Computed values

At the r2SCAN+rVV10 level, the P6_3/mcm pentatitanium trisilicide (10-10)/Pbcn dimolybdenum carbide (010) interface shows a separation work of 5.27 J m-2, a shortest nearest-neighbour distance across the interface of 2.03 Å and a work function difference (film minus the substrate) of -0.624 eV.
At the r2SCAN+rVV10 level, the Fm-3m aluminum (100)/Fm-3m yttrium monoselenide (100) interface shows a separation work of 1.65 J m-2, a shortest nearest-neighbour distance across the interface of 3.22 Å and a work function difference (film minus the substrate) of 1.79 eV.